Calculated properties

[r²SCAN] HfMg₂N₄Ta (space group P2/m): volume = 10.8 Å3/atom
[r²SCAN+rVV10] Ag₂Br₁₃ (space group P1̄): volume = 29.3 Å3/atom
[r²SCAN] CoMnTiV (space group F4̄3m): volume = 12.4 Å3/atom
[r²SCAN] Mn₄Ta₅W (space group P4/mmm): volume = 14.7 Å3/atom